First-principles data

Formula; Symmetry; Theory; Calculated least direct gap [eV]; Calculated band gap with spin-orbit coupling [eV]
C10H8Br2N2Zn; P-1; HSE06; 3.67; 3.54